Calculated properties

[PBEsol+D3(BJ)] potassium tetrachloroaurate(III) (space group P21/c, no. 14), neutral gold self-interstitial (Au_i), 24-atom cell (remark: doubtful): net spin magnetisation per cell = 0.986 μB, maximum local spin moment = 0.377 μB
[PBE+D3] AlAg (space group R-3m, no. 166), (10-11) face, 5.1 Å film (remark: doubtful: it includes the strain energy of another functional's geometry): surface formation energy = 1.22 J/m^2
[GGA-PBEsol] TiMo2HfO8 (space group P2/m, no. 10): ρ_calc = 6.669 g/cc, mean nearest-neighbor separation = 1.995 Å, lattice parameter a = 4.672 Å, cell length b = 3.121 Å, cell parameter along the c axis = 9.327 Å, β (conventional cell) = 90.23 deg
[r²SCAN] CuLaSbO (space group P4/nmm, no. 129), (100) face, 4.1 Å film (remark: doubtful: it includes the strain energy of another functional's geometry): surface formation energy = 0.71 J/m^2
[MEAM (force field)] hcp Li (space group P63/mmc), (0001) surface, 5.0 Å film: surface formation energy = 0.36 J/m^2
[GGA-PBE] Al2GaAs3 (space group P3m1, no. 156), substitutional silicon on the gallium site (SiGa) (site 2 of 2), 1 in 8: lattice parameter a = 4.060 Å, cell parameter along the c axis = 19.96 Å, average bond length at the dopant site (4 nearest neighbors) = 2.437 Å, relative change in volume per atom = 0.113 %
[PET-MAD-S 1.6+D3(BJ) (machine-learned potential)] wurtzite lithium iodide, (10-10) face, 7.9 Å film: surface formation energy = 0.22 J/m^2
[GGA-PBEsol] Ti2LiO4 (space group Imm2, no. 44), (010) face, 4.0 Å film: work function = 2.58 eV
[r²SCAN] NbTaCN (space group Pmm2, no. 25): density of electronic states g(E) within roughly 0.4 eV on either side of the Fermi level = 0.499 states/eV per atom
[r²SCAN+SOC] ZrTa2C3 (space group P-3m1), (11-20) surface, 9.6 Å film: work function = 3.63 eV
[MACE-MPA-0 (machine-learned potential)] Ti2Cl3Br3 (space group R3) (remark: doubtful: it includes the strain energy of another functional's geometry): ΔE_f = -1.55 eV per atom
[HSE] Mg3Zn3TeSe5 (space group P31m), Sb substituting for Se (next to 1 Mg and 3 Zn), 20% Sb (remark: doubtful): calculated largest gap near E_F = 2.099 eV, net spin magnetisation per cell = 0.000 μB, maximum local spin moment = 0.000 μB
[PBEsol+U] Mn3Nb3Li4Te2O16 (space group Cm, no. 8), neutral missing lithium atom (VLi) (site 2 of 4), 28-atom cell (remark: not the ground state): net spin magnetisation per cell = 15 μB, maximum local spin moment = 4.603 μB
[HSE] Sc2SeTe2, two-dimensional structure: calculated E_gap = 1.30 eV
[LDA] TiGeSi (space group Fdd2), (010) surface, 8.5 Å film: surface formation energy = 2.07 J/m^2
[GGA-PBEsol] Ni2CoB3 (space group Amm2, no. 38), neutral missing boron atom (VB) (site 3 of 4), 36-atom cell: density of electronic states g(E) within roughly 0.4 eV on either side of the Fermi level = 0.457 states/eV per atom